compound, space group, case, theory, remark, result
intermetallic TiMo2Pt, Ama2, -, optB88-vdW, doubtful: it includes the strain energy of another functional's geometry, formation energy from the elements -0.4 eV/atom
Ti3C2N, P-3m1, +2.4% strain applied along the [1-100] axis, PBEsol, -, average volume per atom 10 A^3/atom
In4PN2Sb, Pm, -, r2SCAN, -, formation energy from the elements 0.0 eV/atom
Ti2P2TeSe, Imm2, keeping the Zr2P2TeSe lattice, PBEsol, without LO-TO splitting, top zone-centre optical mode 373 cm⁻¹
Cs2SrF4, I4/mmm, -, HSE06, -, lowest zone-center optical phonon frequency (negative if imaginary) 28.16 cm⁻¹
Ba2CuNiGe6, Amm2, at 4 GPa, MACE-MPA-0 (machine-learned potential), -, lowest zone-center optical phonon frequency (negative if imaginary) 69.19 cm⁻¹
intermetallic Ti2Sn, P63/mmc, +1.5% (0001) biaxial strain, HSE12, -, lowest zone-center optical phonon frequency (negative if imaginary) -95.83 cm⁻¹
antifluorite Be2Si, -, -, HISS, without LO-TO splitting, top zone-centre optical mode 452 cm⁻¹
Cd2Zn3S2Te3, Cm, -, PBE0-1/3, -, calculated band gap E_g 2.6 eV
niobium telluride Nb3Te2, I4/mmm, +1% (001) biaxial strain, r2SCAN+D3(BJ), -, ε_⊥ (normal to the (001) plane) -0.646 %
cesium gold bromide Cs3AuBr2, I4/mmm, -, PET-MAD-S 1.6+D3(BJ) (machine-learned potential), -, stiffness matrix element C44 2.87 GPa; Hill-averaged Poisson ratio 0.281; polycrystalline longitudinal sound velocity 2.088 km s⁻¹; v_t (polycrystal) 1.153 km s⁻¹; Debye characteristic temperature from elastic data 106.2 K
CaBi2O6, P-31m, -1% biaxial strain in the (0001) plane, r2SCAN, -, lowest zone-center optical phonon frequency (negative if imaginary) 73.51 cm⁻¹